DFT results

formula; symmetry; case; method; workfunction [eV]; measured
rhombohedral NiHf6Te8; R-3, rhombohedral; (10-11) facet, NM calculation; r²SCAN; 4.2; -
MnGa; Pnma; (210) surface; r²SCAN; 4.4; -
rhombohedral BaScS2; R-3m, rhombohedral; (10-17) facet; r²SCAN; 2.0; -
monoclinic Nd4Ti26N39; C2/m, monoclinic; (001) facet; r²SCAN; 2.9; -
Ca3SbO; Pm-3m; (211) surface; r2SCAN+rVV10; 2.9; -
tetragonal Pt2MnAl; I4/mmm, tetragonal; (213) facet; r²SCAN; 4.5; -
ReAlSi; P4/nmm; (001) surface; r²SCAN; 3.2; -
fcc Hg; Fm-3m, cubic; (100) facet; r²SCAN; 4.6; Hg (solid, R-3m): work function 4.43 eV (polycrystal, 173 K)
tetragonal ZrVGe; P4/nmm, tetragonal; (001) facet; r²SCAN; 2.8; -
orthorhombic Hf2Re; Cmcm, orthorhombic; (021) facet; r²SCAN; 3.5; -
monoclinic Ir6BeGa4Al; P21, monoclinic; (10-2) facet; r²SCAN; 4.9; -
rhombohedral Fe8Ga; R-3, rhombohedral; (11-26) facet; r²SCAN; 4.1; -